First-principles data

Ag3Au4Al2 (No. 12) by r²SCAN → plasma frequency 7.22 eV, rms Fermi velocity 11.6 ×10⁵ m/s, resistivity times mean free path 11.3 ×10⁻¹⁶ Ω m², lowest plasma frequency 5.51 eV, highest plasma frequency 7.95 eV, resistivity times mean free path along best axis 9.61 ×10⁻¹⁶ Ω m²
Y3Ag3Ga8 (No. 71) by r²SCAN → plasma frequency 2.99 eV, rms Fermi velocity 5.67 ×10⁵ m/s, resistivity times mean free path 33.5 ×10⁻¹⁶ Ω m², lowest plasma frequency 2.29 eV, highest plasma frequency 3.36 eV, resistivity times mean free path along best axis 28.3 ×10⁻¹⁶ Ω m²
La3Ru3Al (No. 63) by r²SCAN → plasma frequency 3.07 eV, rms Fermi velocity 3.65 ×10⁵ m/s, resistivity times mean free path 20.5 ×10⁻¹⁶ Ω m², lowest plasma frequency 2.37 eV, highest plasma frequency 4.03 eV, resistivity times mean free path along best axis 11.9 ×10⁻¹⁶ Ω m²
Ba2Mg6In3 (P-62m) by r²SCAN → plasma frequency 3.18 eV, rms Fermi velocity 4.35 ×10⁵ m/s, resistivity times mean free path 22.6 ×10⁻¹⁶ Ω m², lowest plasma frequency 2.34 eV, highest plasma frequency 4.41 eV, resistivity times mean free path along best axis 12.1 ×10⁻¹⁶ Ω m²
Pt6CuZn10 (No. 162) by r²SCAN → plasma frequency 5.55 eV, rms Fermi velocity 7.49 ×10⁵ m/s, resistivity times mean free path 12.7 ×10⁻¹⁶ Ω m², lowest plasma frequency 5.40 eV, highest plasma frequency 5.85 eV, resistivity times mean free path along best axis 11.4 ×10⁻¹⁶ Ω m²
La8CoRh5 (No. 82) by r²SCAN → plasma frequency 1.97 eV, rms Fermi velocity 2.16 ×10⁵ m/s, resistivity times mean free path 30.8 ×10⁻¹⁶ Ω m², lowest plasma frequency 1.95 eV, highest plasma frequency 1.98 eV, resistivity times mean free path along best axis 30.0 ×10⁻¹⁶ Ω m²
Y6As5F (No. 12) by r²SCAN → plasma frequency 3.33 eV, rms Fermi velocity 5.88 ×10⁵ m/s, resistivity times mean free path 26.9 ×10⁻¹⁶ Ω m², lowest plasma frequency 3.15 eV, highest plasma frequency 3.46 eV, resistivity times mean free path along best axis 24.9 ×10⁻¹⁶ Ω m²
CaC18 (No. 189) by r²SCAN+rVV10 → plasma frequency 4.38 eV, rms Fermi velocity 7.29 ×10⁵ m/s, resistivity times mean free path 19.1 ×10⁻¹⁶ Ω m², lowest plasma frequency 0.27 eV, highest plasma frequency 5.36 eV, resistivity times mean free path along best axis 12.8 ×10⁻¹⁶ Ω m²
CaLaCuAl (No. 216) by r²SCAN → plasma frequency 4.16 eV, rms Fermi velocity 4.73 ×10⁵ m/s, resistivity times mean free path 14.5 ×10⁻¹⁶ Ω m²
Ca3Ag7Ga4 (No. 12) by r²SCAN → plasma frequency 4.21 eV, rms Fermi velocity 5.85 ×10⁵ m/s, resistivity times mean free path 17.4 ×10⁻¹⁶ Ω m², lowest plasma frequency 3.60 eV, highest plasma frequency 4.95 eV, resistivity times mean free path along best axis 12.9 ×10⁻¹⁶ Ω m²
Y4RhPt3 (Pmm2) by r²SCAN → plasma frequency 4.03 eV, rms Fermi velocity 4.31 ×10⁵ m/s, resistivity times mean free path 14.3 ×10⁻¹⁶ Ω m², lowest plasma frequency 2.83 eV, highest plasma frequency 4.69 eV, resistivity times mean free path along best axis 11.3 ×10⁻¹⁶ Ω m²
Y2MnCo (R3m) by r²SCAN+rVV10 → plasma frequency 1.22 eV, rms Fermi velocity 1.76 ×10⁵ m/s, resistivity times mean free path 63.0 ×10⁻¹⁶ Ω m², lowest plasma frequency 1.17 eV, highest plasma frequency 1.24 eV, resistivity times mean free path along best axis 59.1 ×10⁻¹⁶ Ω m²
W2B (ditungsten boride) (No. 140) by r²SCAN → plasma frequency 6.07 eV, rms Fermi velocity 5.74 ×10⁵ m/s, resistivity times mean free path 8.52 ×10⁻¹⁶ Ω m², lowest plasma frequency 5.85 eV, highest plasma frequency 6.48 eV, resistivity times mean free path along best axis 7.59 ×10⁻¹⁶ Ω m²
Ba2Pd17 (No. 166) by r²SCAN → plasma frequency 2.37 eV, rms Fermi velocity 1.77 ×10⁵ m/s, resistivity times mean free path 17.7 ×10⁻¹⁶ Ω m², lowest plasma frequency 2.22 eV, highest plasma frequency 2.43 eV, resistivity times mean free path along best axis 17.3 ×10⁻¹⁶ Ω m²
Ni3S8 (No. 148) by r²SCAN → plasma frequency 2.65 eV, rms Fermi velocity 3.57 ×10⁵ m/s, resistivity times mean free path 28.0 ×10⁻¹⁶ Ω m², lowest plasma frequency 2.63 eV, highest plasma frequency 2.66 eV, resistivity times mean free path along best axis 27.9 ×10⁻¹⁶ Ω m²
In8Sn3 (No. 12) by r²SCAN → plasma frequency 8.33 eV, rms Fermi velocity 12.8 ×10⁵ m/s, resistivity times mean free path 9.60 ×10⁻¹⁶ Ω m², lowest plasma frequency 8.13 eV, highest plasma frequency 8.50 eV, resistivity times mean free path along best axis 9.26 ×10⁻¹⁶ Ω m²
Sr2Ru2Rh3B4 (No. 69) by r²SCAN → plasma frequency 3.18 eV, rms Fermi velocity 3.60 ×10⁵ m/s, resistivity times mean free path 19.1 ×10⁻¹⁶ Ω m², lowest plasma frequency 2.68 eV, highest plasma frequency 3.62 eV, resistivity times mean free path along best axis 16.4 ×10⁻¹⁶ Ω m²
Mn2FeCo (No. 216) by r²SCAN → plasma frequency 4.78 eV, rms Fermi velocity 3.61 ×10⁵ m/s, resistivity times mean free path 8.80 ×10⁻¹⁶ Ω m², spin polarisation of current 57 %
CuSn2Sb3 (Cc) by r²SCAN+rVV10 → plasma frequency 1.04 eV, rms Fermi velocity 4.62 ×10⁵ m/s, resistivity times mean free path 222 ×10⁻¹⁶ Ω m², lowest plasma frequency 0.75 eV, highest plasma frequency 1.30 eV, resistivity times mean free path along best axis 149 ×10⁻¹⁶ Ω m²
Nb4Mo2Al3C3 (No. 15) by r²SCAN → plasma frequency 3.61 eV, rms Fermi velocity 4.60 ×10⁵ m/s, resistivity times mean free path 18.4 ×10⁻¹⁶ Ω m², lowest plasma frequency 2.19 eV, highest plasma frequency 4.20 eV, resistivity times mean free path along best axis 14.3 ×10⁻¹⁶ Ω m²
Ba6S5F (No. 12) by r²SCAN+rVV10 → plasma frequency 2.40 eV, rms Fermi velocity 5.46 ×10⁵ m/s, resistivity times mean free path 47.5 ×10⁻¹⁶ Ω m², lowest plasma frequency 2.28 eV, highest plasma frequency 2.61 eV, resistivity times mean free path along best axis 40.4 ×10⁻¹⁶ Ω m²
Y2Zn3Al (No. 44) by r²SCAN → plasma frequency 4.73 eV, rms Fermi velocity 4.97 ×10⁵ m/s, resistivity times mean free path 11.6 ×10⁻¹⁶ Ω m², lowest plasma frequency 4.15 eV, highest plasma frequency 5.47 eV, resistivity times mean free path along best axis 8.58 ×10⁻¹⁶ Ω m²
V2MoPt (P4/mmm) by r²SCAN → plasma frequency 3.54 eV, rms Fermi velocity 2.85 ×10⁵ m/s, resistivity times mean free path 12.6 ×10⁻¹⁶ Ω m², lowest plasma frequency 2.95 eV, highest plasma frequency 3.79 eV, resistivity times mean free path along best axis 10.8 ×10⁻¹⁶ Ω m²
TaPtS5 (No. 63) by r²SCAN+rVV10 → plasma frequency 2.47 eV, rms Fermi velocity 4.79 ×10⁵ m/s, resistivity times mean free path 42.4 ×10⁻¹⁶ Ω m², lowest plasma frequency 0.51 eV, highest plasma frequency 3.27 eV, resistivity times mean free path along best axis 25.5 ×10⁻¹⁶ Ω m²